Formula & Symmetry & Case & Theory & Specific surface energy [J/m^2] \\
\hline
Hf3 Mo1 Zn2 & No. 164 & (10$\bar{1}$0) facet & DFT-r2SCAN & 2.0 \\